DFT results

Calculations on a substrate-free ZrO2 film 6 cation layers thick, cut parallel to the (-111) plane of the monoclinic P21/c crystal (bare, doped with 1 Ge for Zr per 44 Å² cell, dopants in the outermost cation layer) with one-shot HSE06 on r2SCAN+rVV10 orbitals and geometries (remark: the same calculation in r2SCAN+rVV10 missed its lab check) yield a segregation energy from the film's middle (negative if favorable) of -0.434 eV per Ge.
Calculations on a free-standing (001) film of 6 cation layers cut from polar orthorhombic (Pca21) Hf0.5Zr0.5O2 (polar axis c, Hf and Zr in alternate planes, 1×2 cell, with 2 × (OH⁻ added on the positive face and H⁺ added on the negative face), doped with 1 Ge for Hf per 53 Å² cell, dopants in the outermost cation layer at the polarization's negative face) with r2SCAN on r2SCAN+rVV10 geometries (remark: the same calculation in r2SCAN+rVV10 missed its lab check; includes a lasting rearrangement of the host) yield a segregation energy from the film's middle (negative if favorable) of -1.322 eV per Ge.